DFT results

The band of the bend of OH bonded to Al and Si (one mode per cell) at the reacting site before the step Al-O-H* + HfCl4 → Al-O-HfCl3* + HCl (earlier: AlMe3 monomer binds at O-H and loses Me as CH4, then H2O replaces the grafted group's Me with OH, releasing CH4 (twice)) on SiO$_{2}$(101) (α-cristobalite, 4.9 single silanols/nm²) (simulation cell of 1.6 nm²) was studied in r²SCAN+rVV10 (remark: such values missed their lab check in r2SCAN+rVV10), where its harmonic frequency ω equals 1146 1/cm.

B on As's site in zinc-blende GaAs (space group F-43m) (charge -2, Td symmetry, local vibrational mode: the only one, 3-fold degenerate) was studied in PBEsol at r²SCAN's lattice, where its harmonic wavenumber for a supercell of 64 lattice sites with single-k-point sampling equals 574 1/cm.

A gain peak (mostly the symmetric Ge-H stretch of GeH3 bonded to Ge) in the infrared difference spectrum (after less before, reacting groups only, field normal to the surface, 20 cm-1 line width) of the step Ge2H6(g) → GeH3* + GeH3* (at the two atoms of one dimer (bare Si and bare Ge)) on otherwise H-covered Si(001)-2×1 (2.4 nm² cell) was studied in r²SCAN+rVV10 (remark: the product may have lower forms), where its harmonic frequency ω equals 2119 1/cm.

The band of the C-C stretch of CH bonded to two C (mixed with the bend of CH bonded to two C; the highest in wavenumber of 3 such; 2 modes per cell) at the reacting site after the step O-H* + SiPh(OMe)3 → O-SiPh(OMe)2* + MeOH on hydroxylated α-Al$_{2}$O$_{3}$(0001) (15.3 bridging OH/nm²) (simulation cell of 1.4 nm²) was studied in r²SCAN+rVV10 (remark: such values missed their lab check in r2SCAN+rVV10; the product may have lower forms), where its harmonic band position averaged over modes with intensities as weights equals 1620 1/cm and its harmonic vibrational frequency upon H-to-D isotopic substitution equals 1581 1/cm.

Within rev-vdW-DF2, the band of the Si-N stretch of NH2 bonded to Ru and Si (mixed with the motion of the slab's own bonds; one mode per cell) at the reacting site after the step Ru(dmbd)(CO)3 → Ru(dmbd)(CO)2* + CO (dmbd = 2,3-dimethylbutadiene) on β-Si$_{3}$N$_{4}$(0001) (NH$_{2}$: 6.0 nm⁻², NH: 6.0 nm⁻²) (simulation cell of 1.5 nm²) (remark: such values missed their lab check in r2SCAN+rVV10; the product may have lower forms) is found to have a harmonic frequency ω of 733 1/cm.

The band of the bend of OH bonded to Ga and W (the higher in wavenumber of 2 such; one mode per cell) at the reacting site before the step O-WF5* + H2O → O-WF4(OH)* + HF (earlier: WF6 binds at O-H and loses F as HF) on amorphous InGaZnO4 with 6.9 OH per nm² (1.2 nm² cell) was studied in rev-vdW-DF2 (remark: such values missed their lab check in r2SCAN+rVV10; one small patch, and a learned potential made the glass), where its harmonic frequency ω equals 914 1/cm.

Within DFT (r2SCAN), a vacancy of O next to interstitial H in cubic Y2O3 (space group Ia-3) (charge +1, C1 symmetry, local vibrational mode: the 2nd highest of 3) (remark: the H fills the vacancy) is found to have a harmonic frequency ω of 868 1/cm.

The Sb-O pair (Sb$_{\mathrm{Ge}}$–O$_{\mathrm{i}}$) in diamond-cubic Ge (space group Fd$\bar{3}$m) (at the measured lattice, charge +1, C1 symmetry, local vibrational mode: the highest of 2, an asymmetric Ge-O-Ge stretch) was studied in DFT-PBEsol, where its harmonic wavenumber for a supercell of 64 lattice sites with single-k-point sampling equals 782 1/cm.

The band of the rock of CH3 bonded to Si (mixed with the antisymmetric Si-C stretch of CH3 bonded to Si; the lower in wavenumber of 2 such; 2 modes per cell) at the reacting site after the step O-H* + SiMe3(NMe2) → O-SiMe3* + HNMe2 on hydroxylated ($\bar{1}$11)-oriented monoclinic HfO$_{2}$ surface with 2.3 × 10¹⁴ terminal and 2.3 × 10¹⁴ bridging OH per cm² (simulation cell of 1.3 nm²) was studied in rev-vdW-DF2 (remark: such values missed their lab check in r2SCAN+rVV10; the product may have lower forms), where its harmonic band position averaged over modes with intensities as weights equals 733 1/cm.

The band of the symmetric Ti-O stretch of O bonded to three Ru and Ti (mixed with the Ru-O stretch of O bonded to three Ru and Ti; one mode per cell) at the reacting site after the step Ti(NMe2)4 → Ti(NMe2)3* + NMe2* on Ru(0001) with hcp-site O at one-quarter-monolayer coverage in a (2×2) arrangement (simulation cell of 1.0 nm²) was studied in rev-vdW-DF2 (remark: such values missed their lab check in r2SCAN+rVV10; the product may have lower forms), where its harmonic frequency ω equals 581 1/cm.

The band of the antisymmetric C-H stretch of CH3 bonded to N (the 3rd highest in wavenumber of 3 such; 6 modes per cell) at the reacting site after the step Si-H* + Hf(NMe2)4 → Si-Hf(NMe2)3* + HNMe2 on (0001) face of 4H-SiC with each surface silicon capped by a single hydrogen atom (simulation cell of 1.0 nm²) was studied in DFT-PBEsol (remark: the product may have lower forms), where its harmonic band position averaged over modes with intensities as weights equals 2915 1/cm.

Within DFT-PBEsol, the band of the symmetric Ir-C stretch of CH bonded to two C and Ir (one mode per cell) at the reacting site before the step C5H5* + H* → CpH (earlier: CpH dissociates at a bond to H) on Ir(111) (clean) (simulation cell of 1.0 nm²) (remark: such values missed their lab check in r2SCAN+rVV10) is found to have a harmonic frequency ω of 384 1/cm.